We ran r²SCAN with hybrid band edges on amorphous Er2Zr2O7 on GaN (remark: a learned potential made the glass; 4f levels left out) and found that its valence-edge offset (barrier for holes) is 1.306 eV.